[r²SCAN on HSE06 geometries] β-Ga2O3 [C2/m], Hf on Ga's site next to Li on Ga's site, charge 0, spin 1/2, on the Ga site with 6 O at a mean 2.00 Å and the Ga site with 6 O at a mean 2.00 Å, about C1 symmetry, nucleus: Ga with 4 O at 1.81 to 1.90 Å, 1.9 Å from the atom with the most spin (remark: the isotropic part lacks core polarization; in a test radical the isotropic part was over 25% off the all-electron value): isotropic hyperfine parameter a(⁶⁹Ga) = -86.7 MHz, ⁶⁹Ga anisotropic hyperfine parameter b (A∥ = a + 2b) = 2.25 MHz
[r²SCAN+rVV10] Ti_2 on hydroxylated monoclinic HfO2(-111), terminal OH density 2.3 nm⁻², bridging OH density 2.3 nm⁻², most stable structure found, including reactions with the surface (remark: this method missed its lab check; may include a change of the surface itself; it reacts with the surface, and a lower structure may well be missing): Eb = [n E_adatom/slab − E_cluster/slab − (n − 1) E_slab]/n = 0.59 eV
[r²SCAN] amorphous In-Zn-O with In:Zn = 2:1, In atom (bonded to 6 O; 3.71 Å from the defect) at an O vacancy holding one H (charge -1; as H on metal; the missing O was bonded to 4 In; nearest metals In at 2.0 Å, In at 2.2 Å, In at 2.3 Å, In at 2.6 Å and Zn at 3.5 Å) (remark: such values missed their lab check, which had only other elements; a learned potential made the glass; it may ionize in a larger cell; metals trap two of the electrons, and in HSE06 such forms are almost never as stable as charge +1; the sign means little, as η is near 1): nuclear quadrupole interaction constant C_Q(¹¹⁵In) = 106 MHz, quadrupolar asymmetry = 0.90
[G0W0@ωB97X-D3(BJ)//ωB97X-D3(BJ)] gaseous pyrrolidine (remark: not checked against measurements): binding energy of occupied level 11, counted from the highest, with levels of like energy grouped = 23.2 eV, binding energy of occupied level 12, counted from the highest, with levels of like energy grouped = 24.1 eV, binding energy of occupied level 13, counted from the highest, with levels of like energy grouped = 28.5 eV